Simulation summary

Compound & Case & Theory & Remark & Result \\
\hline
clean α-Al₂O₃(0001) slab & F atom (in C2F3O2; bonded to C; one of 2 alike) of reacted CF3COOH (split into C2F3O2 (on Al) and H (on O)), surface coverage 0.73 nm⁻² & PBEsol ΔSCF on r2SCAN+rVV10 geometries & not checked against measurements; other products may be lower & F 1s binding energy shift relative to F bonded to C in gas-phase CF₃COOH -0.60 eV \\
am-HfO₂ with a surface OH concentration of 6.7 per nm² & F atom (bonded to Hf, and to Hf of the surface; one of 3 alike) of intact adsorbed HfF4, surface coverage 0.84 nm⁻² & r2SCAN ΔSCF on r2SCAN+rVV10 geometries & not checked against measurements; one small patch, and a learned potential made the glass & F 1s binding energy shift relative to F bonded to Hf in gas-phase HfF₄ -3.24 eV; F 1s binding-energy shift excluding final-state relaxation, relative to F bound to Hf in gaseous HfF₄ -1.62 eV; final-state contribution to the F 1s core-level shift relative to F bonded to Hf in gas-phase HfF₄ -1.62 eV \\